DFT results

Q: What does r²SCAN give for Ca3NiSn3 [C2/m]?
A: The density of electronic states at εF is 0.36 per eV per atom.

Task: estimate the r²SCAN result for Sr5Rh2Bi [I4/mcm].
Answer: density of electronic states at εF 0.49 per eV per atom

Task: estimate the r²SCAN result for Y7GeS5 [Cmcm].
Answer: density of electronic states at εF 0.48 per eV per atom

Q: What does r²SCAN give for Sr2Ag12Al5 [R-3m]?
A: The density of electronic states at εF is 0.28 per eV per atom.

Q: What does r²SCAN give for SrCu4Si2 [Cmmm]?
A: The density of electronic states at εF is 0.35 per eV per atom.

Task: estimate the r²SCAN result for Ca4PdCu [C2/c].
Answer: density of electronic states at εF 0.55 per eV per atom

Task: estimate the r²SCAN result for MnNi3Cu4 [C2/m].
Answer: density of electronic states at εF 0.54 per eV per atom

Task: estimate the r²SCAN result for ScMgZnAl [Pmmm].
Answer: density of electronic states at εF 0.34 per eV per atom

Task: estimate the r²SCAN result for CoRhSn4 [I4/mcm].
Answer: density of electronic states at εF 0.36 per eV per atom

Q: What does r²SCAN give for HgBePO4 [Pna2_1]?
A: The density of electronic states at εF is 0.037 per eV per atom.

Q: What does r²SCAN give for CuAu4ZnAl2 [R-3m]?
A: The density of electronic states at εF is 0.22 per eV per atom.

Task: estimate the r²SCAN result for La2RhSn4 [Amm2].
Answer: density of electronic states at εF 0.53 per eV per atom

Q: What does r²SCAN give for V3NiGa4 [Pmn2_1]?
A: The density of electronic states at εF is 0.38 per eV per atom.

Task: estimate the r²SCAN result for BaNiIrSi2 [I-4m2].
Answer: density of electronic states at εF 0.48 per eV per atom

Task: estimate the r²SCAN result for Nb2Cr4Ga3C3 [C2/c].
Answer: density of electronic states at εF 0.62 per eV per atom

Q: What does r²SCAN give for Sc4SnBiO [Cmcm]?
A: The density of electronic states at εF is 0.57 per eV per atom.

Task: estimate the r²SCAN result for ScPd [Pnma].
Answer: density of electronic states at εF 0.57 per eV per atom

Q: What does r²SCAN give for AlTa4S8 [P6_3/mmc]?
A: The density of electronic states at εF is 0.25 per eV per atom.

Q: What does r²SCAN give for Pd8Ga2Si [C2/m]?
A: The density of electronic states at εF is 0.32 per eV per atom.

Q: What does r²SCAN give for LaMg2Au4Zn [R-3m]?
A: The density of electronic states at εF is 0.47 per eV per atom.

Q: What does r²SCAN give for Hf2CuAg3 [P4mm]?
A: The density of electronic states at εF is 0.30 per eV per atom.

Task: estimate the r²SCAN result for Ti4CoGa3 [Pmm2].
Answer: density of electronic states at εF 0.67 per eV per atom

Q: What does r²SCAN give for NdPdGe2 [Cmcm]?
A: The density of electronic states at εF is 0.33 per eV per atom.

Q: What does r2SCAN+rVV10 give for Rb3In2Bi3 [Cmcm]?
A: The density of electronic states at εF is 0.059 per eV per atom.